First-principles data

HISS run on La2YMn4Sn4 in Immm (remark: not the ground state) finished: computed bandgap = 0.00 eV
LDA run on Rb2SnH5F in I4mm finished: computed bandgap = 1.46 eV
r2SCAN run on CoZr4N5 in I4/m, spins alternating (001) planes finished: computed bandgap = 0.00 eV
TASK run on Pb5S2Se2Te in C2/m, uniaxially strained by -2.25% along [010] finished: computed bandgap = 1.15 eV